Simulation summary

lone copper adatom at a close-packed step on Cu(100) whose edge has manganese in every second site by PBEsol (remark: the added element's arrangement is assumed) => closest Cu contact distance at the base of the step 2.37 Å, atoms-in-molecules (Bader) charge at the step foot -0.03 e, magnitude of the Hirshfeld-partitioned spin moment at the step foot 0.00 Bohr magnetons